Calculated properties

| crystal | space group | theory | DOS within ~0.4 eV of EF [states/eV per atom] |
|---|---|---|---|
| intermetallic HfTaNb7 | Cm, no. 8 | rev-vdW-DF2 | 1.393 |